Computed values

## Cs$_{2}$LuYSi$_{2}$S$_{8}$ [P1]
DFT (r2SCAN) results
G-modulus: 15 GPa
E: 37 GPa

## WSi2 [C2/m]
DFT-PBEsol results
G-modulus: 179 GPa
E: 427 GPa
expt.: WSi2 (I4/mmm): shear modulus = 204 GPa, Young's modulus = 467.9 GPa

## MgIn$_{2}$Te$_{4}$ (magnesium indium telluride) [P$\bar{4}$2m]
DFT-PBEsol results
G-modulus: 14 GPa
E: 35 GPa

## Ti5TaO3 [P31m]
DFT (r2SCAN) results
G-modulus: 95 GPa
E: 248 GPa

## Ba$_{3}$Ta$_{2}$O$_{7}$ [I4/mmm]
DFT (r2SCAN) results
G-modulus: 71 GPa
E: 183 GPa

## Ho$_{2}$MgRu$_{2}$Si$_{3}$ [Cmcm]
DFT (r2SCAN) results
G-modulus: 58 GPa
E: 148 GPa

## PtGe3O8 [C2/m]
DFT (r2SCAN) results
G-modulus: 131 GPa
E: 335 GPa

## Pb$_{2}$OsO$_{6}$ [Fm$\bar{3}$m]
DFT (r2SCAN) results
G-modulus: 13 GPa
E: 37 GPa